Eliashberg theory (on r2SCAN's linear response, with PBEsol's spin-orbit correction) run on AsTe2Zr2 (R-3m, No. 166), spin-orbit: if heavy finished: coherence length ξ of the defect-free superconductor from r2SCAN, with any correction for spin-orbit interaction = 2853 nm, electron–phonon coupling constant times mean square phonon energy (r2SCAN, including any spin–orbit correction) = 115 meV²
DFT-r2SCAN run on C3Cr2Np2 (C2/m, No. 12) finished: visible light transmission (VLT) at 10 nm film thickness = 21 %, −Re(ε)/Im(ε) at a wavelength of 633 nm = 0.00, reflectance at 633 nm = 56 %, ΔR between polarizations at 633 nm = 5 points, imaginary part of the interband dielectric function averaged over 800–2500 nm = 40.4, average 700–1350 nm optical absorption per particle volume for a small spherical nanoparticle in water = 3.6 μm² per μm³
Boltzmann equation in r2SCAN+rVV10 run on HgS (Pnma, No. 62), temperature: 300 finished: r2SCAN BTE lattice thermal conductivity at 300 K, averaged over x, y and z = 1.40 W/(m·K), lattice contribution to the thermal conductivity along the least conducting axis at 300 K, calculated by solving the BTE with the r²SCAN functional = 0.74 W/(m·K), κph anisotropy ratio (max/min, 300 K, r2SCAN-BTE) = 3.43, mean relative spectral width of the phonon modes at 300 K from Boltzmann transport theory at the r²SCAN level = 5.41 %, ratio of coherence conductivity κc to total lattice thermal conductivity κL at 300 K (BTE with the r2SCAN functional) = 7.92 %
r2SCAN+rVV10 run on GeSi13Ta3W4 (I4mm, No. 107), (112) surface finished: surface energy σ = 2.7 J/m2
DFT-r2SCAN run on patronite S4V finished: E_form = -0.7 eV per atom
DFT-r2SCAN run on Cs2GaLuO4 (Cc, No. 9), (010) surface finished: ionization energy = 3.5 eV
r2SCAN+rVV10 run on AgIr3Rh2Sb4Se8 (P-3, No. 147) finished: E_form = -0.5 eV per atom
r2SCANh run on C6Ca2N6O6Sn (R-3, No. 148) finished: theoretical energy gap = 4.0 eV
DFT-r2SCAN run on Ba2InNb2O12PbTi2 (P-4m2, No. 115), (112) surface finished: electron work function = 2.9 eV
DFT-r2SCAN run on Sc4Ga4Ti7GeNb4Sb4O48 (Cm), (111) surface finished: surface energy σ = 1.3 J/m2
DFT-r2SCAN run on Cs2KO8Rb3Ta2 (R3, No. 146), (10-10) surface finished: surface energy σ = 0.2 J/m2
DFT-r2SCAN run on Ge2Sr (I41/amd, No. 141), (112) surface finished: surface energy σ = 0.5 J/m2
DFT-r2SCAN run on B4CTi3 (P63/mmc, No. 194) finished: average volume per atom = 9 A^3/atom
DFT-HSE06 run on F6PbSi (P-1, No. 2) finished: theoretical energy gap = 7.6 eV
r2SCAN+rVV10 run on wurtzite AlP finished: bulk modulus B = 92 GPa; vs experiment: AlP (F-43m): bulk modulus = 95 GPa
G0W0 from r2SCAN run on N4TaTi3 (Pm-3m, No. 221) finished: inelastic lifetime τ of 2 eV electrons in the G0W0 approximation = 3.2 fs, inelastic mean free path (IMFP) of 2 eV electrons from G₀W₀ = 0.8 nm, inelastic mean free path (IMFP) of 5 eV electrons from G₀W₀ = 0.4 nm, G0W0 quasiparticle lifetime of holes 2 eV below the Fermi level = 5.3 fs, hot-hole inelastic mean free path λh at 2 eV from one-shot GW = 4.6 nm